formula, space group, case, theory, remark, result
bare (111) face of copper, -, "reaction CoCp2 → C10H9Co* + H* (by C-H scission; CoCp2 = bis(cyclopentadienyl)cobalt) at a full inhibitor layer of aniline (bound by aniline → C6H6N* + ½ H2; 5.4 per nm²), less one molecule per cell,, lateral cell area: 1.48 nm²", r²SCAN+rVV10, not checked against measurements; a higher saddle may lie on the way; an unconfirmed saddle, "ETS relative to the separated reactants 2.31 eV; activation energy from the adsorbed state 3.06 eV; transition-state energy difference between the inhibited and uninhibited surfaces (inhibited − uninhibited, each at its best site) 2.44 eV"
bixbyite In2O3, Ia-3, "N migration by the vacancy mechanism, path: the lowest for long-range travel, on O's site, paired with a vacancy of O, charge +1", DFT (r2SCAN), not checked against measurements, migration energy 1.66 eV
aqueous cleavage of the Si-O bond of Si(OH)F2-OSiH3 (a cluster model of SiO2) by water (helped by NH4⁺), -, "3 additional explicit H₂O, etchant at 1 mol L⁻¹, alternative pathway (associative) rather than the lowest found", PBE0-D3(BJ)/SMD//B3LYP-D4, this method missed its lab check, Δ‡G at 25 °C (greatest increase from the reactants or any preceding local minimum) 52.2 kJ/mol
low-density amorphous structure of InGaZnO4 at 4.75 grams per cubic centimetre, -, "O atom (bonded to 1 In and 2 Zn at 1.82 to 2.06 Å), defect-free, melt-quenched sample 5", LAK on r²SCAN geometries, such values missed their lab check; a learned potential made the glass, NQCC C_Q for ¹⁷O 3.33 MHz